Calculated properties

Tc on Sn's site in rutile SnO2 [P42/mnm] (charge +1, spin 1, about C2h symmetry, nucleus: Sn with 6 O at 2.05 to 2.13 Å, 3.74 Å from the atom with the most spin, mean of 2 alike) was studied in r²SCAN on HSE06 geometries (remark: the isotropic part lacks core polarization), where its isotropic component of the tin-119 hyperfine tensor equals -54.5 MHz and its anisotropic ¹¹⁹Sn hyperfine coupling constant b (A∥ = a + 2b) equals -2.71 MHz.
Within DD-PBE0 on HSE06 geometries, Sn at the Si position adjacent to a Na interstitial in α-quartz silicon(IV) oxide (charge 0, spin 1/2, about C1 symmetry, nucleus: Sn with 4 O at 1.99 to 2.05 Å, part of the defect and with the most spin) (remark: the isotropic part lacks core polarization) is found to have an isotropic component of the tin-119 hyperfine tensor of -14627 MHz and an anisotropic ¹¹⁹Sn hyperfine coupling constant b (A∥ = a + 2b) of -250 MHz.